| Compound | Symmetry | System | Method | E_ads(H) from an ML potential on its own relaxed geometry without DFT relaxation [eV] |
|---|---|---|---|---|
| CrMnFe4As2 | Amm2 | (100) surface | learned potential, on a structure that it relaxed and DFT didn't | -0.62 |